First-principles data

- iPrOH adsorbed on fluorinated wurtzite ZnO(10-10), with 11.9 F per nm², adsorbed without dissociation, 0.75/nm²: ωB97M-V//r2SCAN+rVV10 (remark: not checked against measurements; the surface is metastable, as it has a lower form; a bond of the surface opens) adsorption energy E_ads (negative = exothermic) -1.22 eV
- reaction Ni(tmeda)Cl* + AlH3Cl* → NiH(tmeda)Cl* + AlH2Cl* on Al-terminated NiAl(100), tmeda: tetramethylethylenediamine: r2SCAN+rVV10//rev-vdW-DF2 (remark: this method puts whole depositions too far uphill) surface reaction energy ΔE, each adsorbate in its own cell -0.16 eV
- anatase-phase TiO2 in which 3 Sb and 1 Li replace Ti atoms in a cell of 16 formula units, lowest-energy configuration found, zero stress, space group C2, axes of the ideal anatase cell with a ≤ b: LDA (remark: not checked against measurements) unit-cell edge length a 3.779 angstrom, b-axis length 3.779 angstrom, length of lattice vector c 9.592 angstrom, volume per formula unit 34.25 Å³
- orthorhombic GeAsSe in No. 52, B_{i}: G0W0 from r2SCAN + r2SCAN+rVV10 relaxation energies (remark: a lower state may be missing; the guest may have taken a host atom's site; a charge may not be stable; not converged with the cell's size; not checked against measurements) (1+/0) donor level above the valence band 1.39 eV
- hexagonal Ti2AlN in No. 194, Pt_{Ti}: optB86b-vdW on r2SCAN geometries (remark: not checked against measurements) heat of solution of platinum (references: bulk Pt and bulk Ti) 1.96 eV
- clean Al(111) surface, C atom (bonded to 3 H and Al; one of 2 alike) of intact adsorbed AlMe2(OiPr), 0.91 nm⁻² coverage: r2SCAN ΔSCF on r2SCAN+rVV10 geometries (remark: its lab check passed, but had no case like this) C 1s core-level binding energy (CLBE, Fermi-level reference, aligned to one measured peak) 283.51 eV
- fluorinated anatase TiO2(001), with 4.7 terminal F per nm², after replacing 2.3 O per nm² by 2 F each, 1.28 nm² cell: r2SCAN+rVV10 (remark: a rebuilt layer, which a real surface needn't reach) back-bond scission count per cell 1
- HF-induced splitting of In(OH)2(H2O)-AsH2 (InAs model cluster) at its In–As bond under aqueous conditions, 1 supplementary explicit water, [etchant] 1 mol/L, the new group coordinating to the metal as the first step: DLPNO-CCSD(T)/CBS//B3LYP-D4 plus ωB97M-V/SMD solvation (remark: this method missed its lab check; includes the metal's uptake of water; the metal may hold too few waters) Gibbs free energy change from the separated reactants to the product complex at 25 °C 24.2 kJ mol⁻¹